First-principles data

compound; system; method; remark; IR intensity per cell with the field normal to the surface [km/mol]
OH-terminated α-cristobalite SiO2(101) with 4.9 single Si-OH groups per nm²; band of the Hf-O stretch of O bonded to Hf and Y (one mode per cell) at the reacting site after the step Y-O-H* + HfCl4 → Y-O-HfCl3* + HCl (earlier: YCp3 binds at O-H and loses Cp as CpH, then H2O replaces the grafted group's Cp with OH, releasing CpH (twice)), 1.6 nm² supercell; rev-vdW-DF2; "not checked against measurements; one OH had gained or lost an atom beforehand, which the equation doesn't show; the product may have lower forms"; 120